Computed values

r2SCAN+D3(BJ) gives the V_S× defect in mercurous sulfate [P2/c] (28-atom supercell) a mean radial displacement of the defect's first coordination shell (positive outward) of -0.630 Å and a largest displacement magnitude among host-lattice atoms of 1.444 Å.
DFT-PBEsol predicts that the v_V× defect in cobalt metavanadate [C2/m] (27-atom supercell) has a mean radial displacement of the defect's first coordination shell (positive outward) of 0.241 Å and a largest displacement magnitude among host-lattice atoms of 0.640 Å.
DFT-PBEsol predicts that the V_As× defect (site 1 of 3) in magnesium arsenide [P4₂/nmc] (40-atom supercell) has a mean radial displacement of the defect's first coordination shell (positive outward) of -0.082 Å and a largest displacement magnitude among host-lattice atoms of 0.262 Å.
PBE+D3(BJ) predicts that the V_S× defect in TaMoS₂Se₂ [P6̄m2] (24-atom supercell) has a mean radial displacement of the defect's first coordination shell (positive outward) of 0.165 Å and a largest displacement magnitude among host-lattice atoms of 0.381 Å.
DFT-PBEsol gives the V_Ag× defect (site 2 of 8) in AuAg₂ [Cm] (36-atom supercell) a mean radial displacement of the defect's first coordination shell (positive outward) of -0.034 Å and a largest displacement magnitude among host-lattice atoms of 0.063 Å.
DFT (LDA) predicts that the Ge_Se× defect in ordered GeS₀.₅Se₀.₅ [R3m] (28-atom supercell) has a mean radial displacement of the defect's first coordination shell (positive outward) of -0.126 Å and a largest displacement magnitude among host-lattice atoms of 0.164 Å.
DFT-PBEsol gives the As_Mn× defect in LiMnAs [P4/nmm] (24-atom supercell) a mean radial displacement of the defect's first coordination shell (positive outward) of 0.210 Å and a largest displacement magnitude among host-lattice atoms of 0.213 Å.
DFT-PBE predicts that a neutral H vacancy in H4FeO2Cl2 [C2/m] (36-atom cell) has a mean radial displacement of the defect's first coordination shell (positive outward) of 0.085 Å and a largest displacement magnitude among host-lattice atoms of 0.268 Å.
DFT-PBEsol gives the V_Ga× defect (next to 6 La and 3 Mg) in MgLaGa [P31m] (27-atom supercell) a mean radial displacement of the defect's first coordination shell (positive outward) of 0.025 Å and a largest displacement magnitude among host-lattice atoms of 0.058 Å.
DFT-r2SCAN predicts that the Cu_Sb× defect in permingeatite (Cu₃SbSe₄) (32-atom supercell) has a mean radial displacement of the defect's first coordination shell (positive outward) of -0.209 Å and a largest displacement magnitude among host-lattice atoms of 0.212 Å.
DFT-r2SCAN predicts that the S_P× defect in KLi₂PS₄ [I4̄2m] (32-atom supercell) has a mean radial displacement of the defect's first coordination shell (positive outward) of 0.095 Å and a largest displacement magnitude among host-lattice atoms of 0.095 Å.
DFT-r2SCAN predicts that the V_Te× defect (3-fold site) in ordered Sb₂Se₁.₅Te₁.₅ [P1̄] (30-atom supercell) has a mean radial displacement of the defect's first coordination shell (positive outward) of -0.180 Å and a largest displacement magnitude among host-lattice atoms of 0.712 Å.
PBE+D3(BJ) gives the W_Mo× defect (site 1 of 3) in ordered W₀.₂₅Mo₀.₇₅Se₁.₅Te₀.₅ [P3m1] (36-atom supercell) a mean radial displacement of the defect's first coordination shell (positive outward) of 0.005 Å and a largest displacement magnitude among host-lattice atoms of 0.006 Å.
DFT-r2SCAN predicts that the V_Ti× defect in epsilon-dititanium nitride (24-atom supercell) has a mean radial displacement of the defect's first coordination shell (positive outward) of 0.028 Å and a largest displacement magnitude among host-lattice atoms of 0.112 Å.
DFT-PBE predicts that the N_C× defect in Na₅C₃N₆ [Im3̄m] (28-atom supercell) has a mean radial displacement of the defect's first coordination shell (positive outward) of -0.053 Å and a largest displacement magnitude among host-lattice atoms of 0.111 Å.
PBE+D3(BJ) gives the V_Se× defect (site 1 of 3) in NbWSSe₃ [P3m1] (24-atom supercell) a mean radial displacement of the defect's first coordination shell (positive outward) of -0.071 Å and a largest displacement magnitude among host-lattice atoms of 0.089 Å.
DFT-r2SCAN gives a neutral O vacancy in IrO2 [P42/mnm] (24-atom cell) a mean radial displacement of the defect's first coordination shell (positive outward) of -0.133 Å and a largest displacement magnitude among host-lattice atoms of 0.212 Å.
DFT-r2SCAN predicts that the V_Cd× defect in CdZn₂S₃ [P3m1] (24-atom supercell) has a mean radial displacement of the defect's first coordination shell (positive outward) of -0.163 Å and a largest displacement magnitude among host-lattice atoms of 0.207 Å.
rev-vdW-DF2 gives the V_Te× defect (3-fold site) in GeSb₂Se₂Te₂ [R3m] (28-atom supercell) a mean radial displacement of the defect's first coordination shell (positive outward) of -0.154 Å and a largest displacement magnitude among host-lattice atoms of 0.335 Å.
DFT-PBE gives the V_N× defect (site 5 of 6) in In₅AlN₆ [P3m1] (36-atom supercell) a mean radial displacement of the defect's first coordination shell (positive outward) of -0.069 Å and a largest displacement magnitude among host-lattice atoms of 0.086 Å.
DFT-PBEsol predicts that the V_Si× defect (site 1 of 4) in ordered W₀.₇₅Mo₀.₂₅Si₂ [P2/m] (24-atom supercell) has a mean radial displacement of the defect's first coordination shell (positive outward) of -0.026 Å and a largest displacement magnitude among host-lattice atoms of 0.121 Å.
PBE+D3(BJ) gives the V_Se× defect (next to 2 Mo and 1 W) in ordered W₀.₂₅Mo₀.₇₅S₁.₂₅Se₀.₇₅ [Pm] (24-atom supercell) a mean radial displacement of the defect's first coordination shell (positive outward) of -0.049 Å and a largest displacement magnitude among host-lattice atoms of 0.060 Å.
DFT-r2SCAN gives the V_In× defect in indium nitride [F4̄3m] (32-atom supercell) a mean radial displacement of the defect's first coordination shell (positive outward) of 0.242 Å and a largest displacement magnitude among host-lattice atoms of 0.242 Å.
DFT-PBEsol gives the V_Ni× defect in CoNiSi₄ [R3̄m] (24-atom supercell) a mean radial displacement of the defect's first coordination shell (positive outward) of -0.063 Å and a largest displacement magnitude among host-lattice atoms of 0.083 Å.
DFT-r2SCAN gives the Hg_Pb× defect in PbHgS₂ [R3m] (28-atom supercell) a mean radial displacement of the defect's first coordination shell (positive outward) of 0.080 Å and a largest displacement magnitude among host-lattice atoms of 0.385 Å.
PBE+D3(BJ) predicts that a neutral S vacancy (site 3 of 3) in LiTi3S6 [P-3m1] (40-atom cell) has a mean radial displacement of the defect's first coordination shell (positive outward) of 0.059 Å and a largest displacement magnitude among host-lattice atoms of 0.074 Å.
PBE+D3(BJ) predicts that the V_O× defect (next to 3 Pt) in IrPtO₄ [P3̄m1] (24-atom supercell) has a mean radial displacement of the defect's first coordination shell (positive outward) of -0.072 Å and a largest displacement magnitude among host-lattice atoms of 0.085 Å.
DFT-PBEsol predicts that the V_Ga× defect (site 3 of 5) in ordered GaAs₀.₈Sb₀.₂ [Cm] (30-atom supercell) has a mean radial displacement of the defect's first coordination shell (positive outward) of -0.379 Å and a largest displacement magnitude among host-lattice atoms of 0.417 Å.
DFT-r2SCAN predicts that a neutral Mo vacancy in ZrMoN2 [P-6m2] (32-atom cell) has a mean radial displacement of the defect's first coordination shell (positive outward) of 0.225 Å and a largest displacement magnitude among host-lattice atoms of 0.389 Å.
DFT-PBEsol gives a neutral As-on-Al antisite (next to 1 As and 3 P) in Al2PAs [R3m] (28-atom cell) a mean radial displacement of the defect's first coordination shell (positive outward) of 0.128 Å and a largest displacement magnitude among host-lattice atoms of 0.147 Å.
DFT-PBEsol predicts that the P_Al× defect in Ga₂AlP₃ [Imm2] (30-atom supercell) has a mean radial displacement of the defect's first coordination shell (positive outward) of 0.039 Å and a largest displacement magnitude among host-lattice atoms of 0.057 Å.
DFT-PBE predicts that the V_Pt× defect in PtNiGeSi [P2₁/m] (32-atom supercell) has a mean radial displacement of the defect's first coordination shell (positive outward) of -0.081 Å and a largest displacement magnitude among host-lattice atoms of 0.184 Å.